- Si(100)-2×1 with both atoms of every dimer capped by a single H, reaction Si-H* + Hf(MeCp)2Me(OMe) → Si-Hf(MeCp)2(OMe)* + CH4 (ligand exchange on a hydrogen-ended surface), 1.18 nm² surface cell: transition-state theory on r²SCAN+rVV10 (remark: not checked against measurements) log₁₀ of the first-order rate constant for reaction from the adsorbed state, in s⁻¹, at 100 °C -4.0, log₁₀ of the first-order rate constant for reaction from the adsorbed state, in s⁻¹, at 200 °C -0.4, log₁₀ of the first-order rate constant for reaction from the adsorbed state, in s⁻¹, at 300 °C 2.0, log₁₀ of the first-order rate constant for reaction from the adsorbed state, in s⁻¹, at 400 °C 3.7